{"formula": "(101)-oriented α-cristobalite SiO2 with a single-silanol surface concentration of 4.9 × 10¹⁴ cm⁻²", "case": "O atom (in C3H9O4Si; bonded to 2 O) of the adsorbed product of the step O-SiHMe(OEt)* + O3 → O-SiMe(OEt)(OOOH)* (earlier: SiHMe(OEt)2 binds at O-H and loses OEt as EtOH), adsorption density 0.61 nm⁻²", "xc": "r²SCAN ΔSCF on r²SCAN+rVV10 geometries", "remark": "its lab check passed, but had no case like this; the product may have lower forms", "O 1s initial-state shift vs. the substrate line [eV]": 3.41}